Crystal	Space group	Method	Atomic volume [Å^3/atom]
Bi₂O₅Zr	R3̄m	r2SCAN+rVV10	13.5
CuMn₃Po₄	P4/nmm	DFT-r2SCAN	30.8
InMg₃Sr	I4mm	DFT-r2SCAN	28.9
Fe₃GaGe₂Hf₃	P6̄2m	DFT-r2SCAN	15.7